We ran PET-OMAD-S (machine-learned potential) on neutral rhodium on the magnesium site (12-fold site) in monoclinic Mg2ZrRh [No. 12] (32-atom cell, from the pure elements) and found that its formation energy is -0.6 eV.

When neutral interstitial hydrogen in orthorhombic Ta4SiC2 [No. 63] (42-atom cell, from the pure elements) is calculated with r2SCAN-L (remark: doubtful: it includes the strain energy of another functional's geometry), the formation energy is 0.4 eV.

When neutral interstitial oxygen in tetragonal TaPd6Al [No. 123] (32-atom cell, from the pure elements) is calculated with LDA (remark: doubtful: it includes the strain energy of another functional's geometry), the formation energy is -0.9 eV.

We ran SevenNet-0 (machine-learned potential) on a neutral oxygen vacancy (site 1 of 2) in tetragonal Sr2Ti2O5 [No. 123] (36-atom cell, from the pure elements) and found that its formation energy is 5.1 eV.

When neutral cobalt on the yttrium site in tetragonal YCoBN [No. 129] (32-atom cell, from the pure elements) is calculated with PET-OMat-S (machine-learned potential), the formation energy is 5.4 eV.

We ran PBEsol on a neutral magnesium vacancy (site 2 of 2) in monoclinic Mg3MoN4 [No. 12] (48-atom cell, from the pure elements) and found that its formation energy is 6.1 eV.

When a neutral scandium vacancy in rhombohedral Sc2NO [No. 166] (28-atom cell, from the pure elements) is calculated with MACE-MPA-0 (machine-learned potential), the formation energy is 2.6 eV.

We ran r2SCAN on a neutral W vacancy (6-fold site) in YAgW2O8 [C2/m] (24-atom cell, from the pure elements) and found that its formation energy is 12.4 eV.

We ran optB88-vdW on a neutral selenium vacancy (3-fold site) in triclinic Ba2Ag2Se3 [No. 2] (28-atom cell, from the pure elements) (remark: doubtful: it includes the strain energy of another functional's geometry) and found that its formation energy is 3.1 eV.

We ran r2SCAN on a neutral magnesium vacancy (next to 7 Mg and 7 Pd) in rhombohedral Mg4Pd3 [No. 148] (28-atom cell, Mg-rich) (remark: doubtful: a label or description may not fit the structure that was computed) and found that its formation energy is 0.2 eV.

When a neutral La-on-Y antisite in LaYAsSb [R3m] (28-atom cell, from the pure elements) is calculated with LDA (remark: doubtful: it includes the strain energy of another functional's geometry), the formation energy is -0.1 eV.

When a neutral zirconium vacancy in tetragonal ordered Hf0.5Zr0.5O2 [No. 141] (24-atom cell, from the pure elements) is calculated with r2SCAN, the formation energy is 17.3 eV.

We ran HSE06 on neutral antimony on the aluminum site in orthorhombic Hf2Pt2AlSb [No. 43] (24-atom cell, from the pure elements) (remark: doubtful: it includes the strain energy of another functional's geometry) and found that its formation energy is 2.1 eV.

When a neutral Al vacancy (next to 2 As and 2 Sb) in In3Al3As2Sb4 [Cm] (36-atom cell, from the pure elements) is calculated with PBEsol+D3(BJ) (remark: doubtful: it includes the strain energy of another functional's geometry), the formation energy is 2.1 eV.

When a neutral sulfur vacancy in tetragonal Al2SSe2 [No. 109] (30-atom cell, from the pure elements) is calculated with LDA, the formation energy is 3.4 eV.

When a neutral Cu vacancy (site 1 of 2) in MgCu2 [P63/mmc] (36-atom cell, Cu-rich) is calculated with r2SCAN-L (remark: doubtful: it includes the strain energy of another functional's geometry), the formation energy is 0.8 eV.

When a neutral Na vacancy (site 2 of 2) in Na2ZnGeO4 [Pc] (32-atom cell, from the pure elements) is calculated with PBEsol, the formation energy is 4.4 eV.

We ran r2SCAN+D4 on neutral zinc on the gold site (next to 2 Ag, 3 Au and 7 Zn) in monoclinic Au5Ag2Zn5 [No. 12] (36-atom cell, from the pure elements) and found that its formation energy is 0.4 eV.

When a neutral magnesium vacancy in monoclinic Na2MgZrSe4 [No. 10] (32-atom cell, from the pure elements) is calculated with r2SCAN, the formation energy is 5.1 eV.

We ran MS-PBEl on neutral magnesium on the palladium site in hexagonal Mg3Pd [No. 185] (24-atom cell, Pd-rich) (remark: doubtful: it includes the strain energy of another functional's geometry) and found that its formation energy is 3.1 eV.

We ran r2SCAN on a neutral Co-on-Mg antisite in MgTi2Ir2Co2Al [P-4m2] (32-atom cell, from the pure elements) and found that its formation energy is 0.7 eV.

We ran r2SCAN on neutral gallium on the phosphorus site (site 1 of 2) in monoclinic ordered GaP0.25As0.375Sb0.375 [No. 6] (32-atom cell, from the pure elements) (remark: doubtful) and found that its formation energy is 1.6 eV.

When a neutral Pd interstitial in Zr3Pd3Zn2Al [Amm2] (27-atom cell, from the pure elements) is calculated with optB86b-vdW (remark: doubtful: it includes the strain energy of another functional's geometry), the formation energy is 1.2 eV.

We ran HSE06 on a neutral Ga-on-In antisite (site 2 of 5) in In5Ga3P4As4 [Cm] (32-atom cell, from the pure elements) (remark: doubtful: it includes the strain energy of another functional's geometry) and found that its formation energy is -0.2 eV.